## BaPrAlO4 (Cmcm)
N12 results
volume: 13.2 Å³/atom

## Mo4Se6TeS (P1)
r2SCAN+D3(BJ) results
lattice constant a: 6.566 Å
lattice constant b: 6.803 Å
lattice constant c: 7.387 Å
density: 6.514 g/cm³
mean distance to the nearest neighbour: 2.530 Å

## CsAsH4 (C2)
PBEsol results
hole mass (harmonic mean over directions): 0.700 m_e

## ZnSnPb2Se4 (Pm), constrained to the Pb2SnZnS4 lattice
r2SCANh results
computed smallest direct gap: 1.835 eV
median energy of the optical transitions: 4.555 eV